We ran r2SCAN meta-GGA on Ga on C's site in 3C-SiC [F-43m] (charge +2, 3 unpaired electrons) and found that its Ga off-site displacement Δr is 0.00 Å.

When substitutional Ga on the Al site in alpha-Al₂O₃ (defect charge -2, Ga relaxes away from the ideal site) is calculated with r2SCAN meta-GGA, the Ga off-site displacement Δr is 0.51 Å.

We ran r2SCAN meta-GGA on Ga on B's site in zinc-blende BP [F-43m] (neutral) and found that its Ga off-site displacement Δr is 0.00 Å.